With r²SCAN+rVV10, we obtain for bcc sodium(100) grown on monoclinic Co2Al9(001) an ideal work of separation of 1.09 J m⁻², a minimum interfacial distance of 2.66 Å and a work function difference (Na minus Co2Al9) of -1.68 eV.

With HSE06 with r²SCAN's spin-orbit shift, we obtain for the MoTeSe/hafnium disulfide vdW heterojunction a calculated energy gap of HfS2 of 2.01 eV and a calculated energy gap of MoTeSe of 1.59 eV.

Calculations on cubic neodymium monoselenide (100) grown on α-Ti2Se(010) with r²SCAN+rVV10 yield a minimum interfacial distance of 2.53 Å.

With r²SCAN+rVV10, we obtain for tetragonal Nb5Se4(110) grown on monoclinic zirconium trisulfide (001) a minimum interfacial distance of 2.50 Å and an interface dipole of -1.19 eV.